crystal & case & method & remark & result \\
\hline
hydroxylated monoclinic HfO2(-111), with 2.3 terminal OH, 2.3 bridging OH and 2.3 H2O per nm² & one impact of a neutral 25 eV Ar atom, 0° incidence, line of flight 1.16 Å from H located 0.2 Å above the top and 1.18 Å from O located 0.3 Å under the top, surface temperature 0 K & r2SCAN molecular dynamics & not checked against measurements; a longer run might end differently; one trajectory, not a mean & number of substrate bonds left broken 0.00 \\
(101) face of low-cristobalite SiO$_2$ carrying 4.9 F atoms per nm² & one impact of a neutral 50 eV Ar atom, incident along the surface normal, aim point 0.1 Å from the topmost Si, trajectory 0.72 Å from F (1.3 Å above the top) and 0.10 Å from Si (0.1 Å below the top), T = 0 K & r2SCAN molecular dynamics & not checked against measurements; one trajectory, not a mean & number of the slab's bonds left broken between the atoms that remain, after relaxing 1; number of new slab bonds among the atoms that stay, after relaxing 2 \\
β-Si$_3$N$_4$(0001) slab carrying 6.0 NH$_2$ and 6.0 NH per square nanometer & one impact of a neutral 50 eV Ar atom, incident along the normal, aimed at a point 0.1 Å from the highest Si atom, on a line that passes 0.52 Å from H 0.9 Å above the top and 0.98 Å from N at the top, slab at 0 K & r2SCAN molecular dynamics & not checked against measurements; a longer run might end differently; one trajectory, not a mean & number of the slab's bonds left broken between the atoms that remain, after relaxing 4; number of new slab bonds among the atoms that stay, after relaxing 4 \\
clean (100) surface of MgO & one impact of a neutral 50 eV Ar atom, incident along the normal, on a line that passes 0.62 Å from O at the top and 1.48 Å from Mg at the top, slab at 0 K & r2SCAN molecular dynamics & not checked against measurements; one trajectory, not a mean & number of the slab's bonds left broken between the atoms that remain, after relaxing 8; number of new slab bonds among the atoms that stay, after relaxing 7 \\
hydroxylated alpha-Al$_2$O$_3$(0001) (15.3 bridging OH/nm²) & one impact of a neutral 25 eV Ar atom, normal incidence, aimed 0.1 Å from the highest Al atom, on a line passing 1.63 Å from an H 0.8 Å above the top and 1.67 Å from an H 0.8 Å above the top, slab at 0 K & r2SCAN molecular dynamics & not checked against measurements; one trajectory, not a mean & number of substrate bonds left broken 0.00 \\
bare W(110) & one impact of a neutral 5 eV H atom, incident along the normal, on a line that passes 0.87 Å from W at the top and 0.84 Å from W 2.1 Å below the top, slab at 0 K & r2SCAN molecular dynamics & not checked against measurements; one trajectory, not a mean; leaves out the loss to the electrons, which may be larger & number of substrate bonds left broken 0.00 \\
Si(100)-(2×1) with H-saturated dimers (1 H on each dimer Si) & one impact of a neutral 50 eV Ar atom, normal incidence, b(H) = 0.35 Å and b(Si) = 0.28 Å, with H 1.4 Å above the top and Si at it, T$_s$ = 0 K & r2SCAN molecular dynamics & not checked against measurements; not converged with the k-mesh; one trajectory, not a mean & number of the slab's bonds left broken between the atoms that remain, after relaxing 6; number of new slab bonds among the atoms that stay, after relaxing 7 \\
adsorbate-free Mo(110) & one impact of a neutral 25 eV Ar atom, perpendicular incidence, nominal impact point 0.1 Å from the topmost Mo, incidence axis 0.10 Å from Mo in the top layer and 1.47 Å from Mo 2.1 Å below that layer, T$_s$ = 0 K & r2SCAN molecular dynamics & not checked against measurements; one trajectory, not a mean & number of substrate bonds left broken 0.00 \\
Cl-covered Si$_{0.5}$Ge$_{0.5}$(100)(2×1) (two Cl per dimer, one on each atom) & one impact of a neutral 50 eV Ar atom, incident at 55° from the normal, on a line that passes 1.64 Å from Cl 2.0 Å above the top and 1.44 Å from Cl 1.9 Å above the top, slab at 0 K & r2SCAN molecular dynamics & not checked against measurements; a longer run might end differently; one trajectory, not a mean & number of the slab's bonds left broken between the atoms that remain, after relaxing 3; number of new slab bonds among the atoms that stay, after relaxing 3 \\